First-principles data

With r2SCAN+rVV10, we obtain for an Al atom (bonded to C, and to 3 Cu of the surface) of intact adsorbed AlMe on adsorbate-free Cu(111) (at a coverage of 1.14/nm²) an aluminum–carbon bond length of 1.94 Å, a shortest adsorbate–surface Al–Cu distance of 2.40 Å, a longest Al–Cu bond length to the surface of 2.42 Å and a vertical position with respect to the top non-H surface atom prior to adsorption of 1.9 Å.
Calculations on an Al atom (bonded to C and 2 Cl, and to O of the surface) of intact adsorbed AlMeCl2 on (2×2)-O_fcc/Ir(111) at θ_O = 0.25 (at a coverage of 0.98/nm²) with r2SCAN+rVV10 (remark: at best metastable, as a reacted form is lower) yield an aluminum–carbon bond length of 1.93 Å, a d$_{min}$(Al–Cl) of 2.13 Å, a maximum Al–Cl bond length of 2.30 Å, a length of the Al-O bond to the substrate of 1.82 Å and a vertical position with respect to the top non-H surface atom prior to adsorption of 1.8 Å.